Simulation summary

Q: What does r2SCAN molecular dynamics give for the recoil ejection of F from the surface of F-modified H-Si(111) (originally one H on each top Si, 2.6 F/nm² in place of H) (kick along the outward normal to the F atom, which has 1 F-Si bond to the surface and is outermost, 1.15 nm² cell at 0 K, one trajectory after a recoil of 6.659 eV)?
A: The attractive force drawing F back to the surface after 6.87 fs is 3.96 eV/Å, the attractive force drawing F back to the surface after 15.18 fs is 2.95 eV/Å, the attractive force drawing F back to the surface after 24.18 fs is 2.13 eV/Å, the attractive force drawing F back to the surface after 36.18 fs is 1.02 eV/Å, the attractive force drawing F back to the surface after 51.18 fs is 0.42 eV/Å and the attractive force drawing F back to the surface after 67.68 fs is 0.26 eV/Å.

Q: What does r2SCAN molecular dynamics give for the recoil ejection of F from the surface of F-modified W(110) (3.5 F nm⁻² added to the bare surface) (kick along the outward normal to the F atom, which has 2 F-W bonds to the surface and is outermost, 0.85 nm² cell at 0 K, one trajectory after a recoil of 5.498 eV)?
A: The attractive force drawing F back to the surface after 7.44 fs is 2.87 eV/Å, the attractive force drawing F back to the surface after 16.12 fs is 2.43 eV/Å, the attractive force drawing F back to the surface after 24.89 fs is 1.77 eV/Å, the attractive force drawing F back to the surface after 37.8 fs is 1.08 eV/Å, the attractive force drawing F back to the surface after 53.1 fs is 0.40 eV/Å and the attractive force drawing F back to the surface after 67.26 fs is 0.19 eV/Å.